Simulation summary

- Co2NiPd (P4mm): PBEsol magnetization M 1.09 μB/atom
- Ca2Fe2OS2F2 (I4/mmm): LDA magnetization M 0.72 μB/atom
- K2NiF4-type MnO4Sr2: r²SCAN (remark: not the ground state) magnetization M 0.43 μB/atom
- FeNbPt2 (P4/mmm): HSE06 magnetization M 0.50 μB/atom